Calculations on a free-standing 0.54 nm thick (010) film of TiSi (Pnma) (3 atomic layers, 300 K, current along [001]) with r2SCAN (remark: not checked against measurements) yield a ballistic conductance per width (Fermi level shifted by -0.2 eV) of 3.29 G₀/nm, a ballistic conductance per width (Fermi level shifted by -0.1 eV) of 2.29 G₀/nm, a ballistic conductance per width (Fermi level shifted by +0.1 eV) of 2.37 G₀/nm and a ballistic conductance per width (Fermi level shifted by +0.2 eV) of 1.65 G₀/nm. With r2SCAN, we obtain for a free-standing 1.79 nm thick (110) film of W (Im-3m) (8 atomic layers, 300 K, current along [001]) (remark: not checked against measurements) a ballistic conductance per width (Fermi level shifted by -0.2 eV) of 22.5 G₀/nm, a ballistic conductance per width (Fermi level shifted by -0.1 eV) of 23.3 G₀/nm, a ballistic conductance per width (Fermi level shifted by +0.1 eV) of 26.5 G₀/nm and a ballistic conductance per width (Fermi level shifted by +0.2 eV) of 28.2 G₀/nm. Calculations on a free-standing 1.12 nm thick (111) film of RuAl (Pm-3m) (13 atomic layers, both faces Al-terminated, with 6.5 N atoms/nm² adsorbed in an ordered layer on the top face, 300 K, current along [1-21]) with r2SCAN (remark: not checked against measurements; the adsorbed layer is unstable against desorbing as molecules) yield a ballistic conductance per width (Fermi level shifted by -0.2 eV) of 10.6 G₀/nm, a ballistic conductance per width (Fermi level shifted by -0.1 eV) of 9.46 G₀/nm, a ballistic conductance per width (Fermi level shifted by +0.1 eV) of 7.52 G₀/nm and a ballistic conductance per width (Fermi level shifted by +0.2 eV) of 5.93 G₀/nm. With r2SCAN, we obtain for a free-standing 1.06 nm thick (100) film of TiN (Fm-3m) (5 atomic layers, 300 K, current along [001]) (remark: not checked against measurements) a ballistic conductance per width of 16.1 G₀/nm, a ballistic conductance per cross-sectional area of 1.18 ×10¹⁵ S/m², a ratio to the bulk's ballistic conductance per area of 1.05 and a ratio to the bulk's conductivity (at the same constant relaxation time) of 0.958.